First-principles data

When tetragonal Pd₂YGe₂ (I4/mmm) is calculated with r2SCAN-L, the R at 589 nm is 42.87 %, the 589 nm refractive index is 2.037, the k (589 nm) is 2.245, the 193 nm refractive index is 1.719 and the k (193 nm) is 1.945.

We ran GGA-PBEsol on ScNiAl2 (Cmcm) (+3.6% uniaxial strain along [100], other dimensions held) and found that its R at 589 nm is 55.40 %, its 589 nm refractive index is 2.939, its k (589 nm) is 3.293, its 193 nm refractive index is 1.079 and its k (193 nm) is 2.450.

When BaNdMn2O6 (P4/mmm) is calculated with GGA-PBEsol, the R at 589 nm is 19.53 %, the 589 nm refractive index is 1.980, the k (589 nm) is 0.981, the 193 nm refractive index is 2.160 and the k (193 nm) is 0.830.

When rhombohedral double perovskite TaBiBa₂O₆ (at 2 GPa) is calculated with G0W0+BSE, the R at 589 nm is 17.81 % and the 589 nm refractive index is 2.460.